First-principles data

| formula | system | functional | bond length H-P (at the defect, 64-site cell, one k-point) [Å] |
|---|---|---|---|
| zinc-blende InP | H interstitial defect next to the In vacancy (H_i–V_In), charge -2, C3v symmetry | RPBE at r²SCAN's lattice | 1.425 |